DFT results

NiPtF₆ (#148); r2SCAN+U; bulk elastic modulus: 49 GPa
Mn₂Fe (#139); r²SCAN; D_calc: 7.06 g/cc; energy above the convex hull of competing phases: 50 meV atom⁻¹; atomization energy per atom: 3.66 eV atom⁻¹; total density of states (TDOS) at EF: 0.72 per eV per atom
CaAg₂O₄(2 1 1) (#88); r²SCAN; ionization potential: 5.37 eV
Nb₂CS MAX phase; r²SCAN; ΔEf: -0.94 eV atom⁻¹
AgZn₃GaS₅ (#1); HSE; computed Eg (direct): 2.91 eV
ScNi₄Ag (#216); r²SCAN; volume: 12.9 Å³ per atom
Sc₂TiO₅ (#36); r2SCAN, under hydrostatic pressure; bulk modulus under hydrostatic pressure: 172 GPa
cadmium cyanamide (#166); r²SCAN; shear modulus of elasticity: 24 GPa; Young modulus: 65 GPa
MgZnO2 (P3m1); r²SCAN; shear modulus of elasticity: 46 GPa; Young modulus: 125 GPa
B2 cobalt aluminide (#221); r²SCAN; ΔEf: -0.54 eV atom⁻¹; vs lab value: formation enthalpy -26.4 kcal/mol (298 K)
Ni₆InPb (#123); r²SCAN (remark: the magnetic order is undecided); maximum local magnetic moment: 0.48 μ_B; magnetization: 0.00 T; abs((N_↑ − N_↓)/(N_↑ + N_↓)) at EF: 0.00 %; min(E_non-FM) − EFM: -1 meV per magnetic atom
CaBe2N2 (I4/mcm); r²SCAN; D_calc: 2.73 g/cc; energy above the convex hull of competing phases: -92 meV atom⁻¹; atomization energy per atom: 5.13 eV atom⁻¹